Calculated properties

GGA-PBE run on MoCrRuB2 (Pnnm) finished: cell length a = 7.382 Å, b lattice parameter = 9.408 Å, cell length c = 2.998 Å
r²SCAN run on HgMnSeTe (P3m1) finished: theoretical band gap = 0.00 eV
GGA-PBEsol run on cubic O4Sr3Zn (Pm-3m) finished: cell volume per atom = 15.4 Å³ per atom
HSE run on orthorhombic Mg4S7Sn3 (Imm2), 2 GPa finished: theoretical band gap = 0.52 eV
PBEsol+SOC run on cubic CoIrMgSn (F-43m) finished: average DOS within approximately ±0.2 eV of the Fermi level = 0.479 states/eV per atom, largest local spin magnetic moment μ_spin = 0.359 μB, maximum on-site orbital magnetic moment (absolute value) = 0.007 μB
HSE run on tetragonal Al3NbRu4 (I4/mmm) (remark: doubtful: it includes the strain energy of another functional's geometry) finished: formation energy per atom = -0.88 eV/atom
PET-MAD-S 1.6 (machine-learned potential) run on NaInAs (C2/m), +0.5% biaxial strain in the (001) plane finished: cell volume per atom = 25.1 Å³ per atom
PET-OMat-S (machine-learned potential) run on cubic BBi2Ni6 (Fm-3m) (remark: without LO-TO splitting) finished: highest-frequency Γ mode without LO–TO splitting = 572 cm-1
HSE run on rhombohedral AsAuCs5P (R3m) finished: cell length a = 6.232 Å, cell length c = 28.34 Å, ρ_calc = 5.055 g/cm3, mean nearest-neighbor separation = 3.230 Å
GGA-PBEsol run on HTT La2NiO4, (001) in-plane biaxial strain of +2%, no out-of-plane cell relaxation (remark: doubtful) finished: strain energy = 10.61 meV/atom, average of the two in-plane principal stresses (tension taken as positive) = 6.597 GPa
HSE run on orthorhombic SeTeZn2 (Pmmn) finished: theoretical band gap = 0.00 eV; vs experiment: ZnSe0.5Te0.5 (alloy, F-43m): band gap = 2.3 eV
rev-vdW-DF2 run on Mo4SSe6Te (Cm) finished: hole effective mass mh* harmonically averaged over directions = 1.144 m_0